Ti₂AlC (space group P6₃/mmc), diffusion of interstitial phosphorus, at the highest saddle for 3D diffusion, P coordinated by 3 Ti and 3 Al, host C displaced off lattice sites by r²SCAN -> lower vibrational energy ħω of P perpendicular to the migration path (host atoms fixed) 39 meV, vibrational quantum of P for the higher of two modes orthogonal to the reaction coordinate (rigid host) 63 meV